DFT results

According to RPBE, Cl diffusion along the coincidence interface of W(001) with TiN(001) (matched at 8:9 surface cells, rotated by 45°, TiN strained by -0.2% and -0.2%) (remark: the same calculation in r2SCAN missed its lab check; an idealized interface; may depend on the cell's width) has a migration activation energy E<sub>m</sub> of interstitial(cy) Cl parallel to [-100] of 2.53 eV.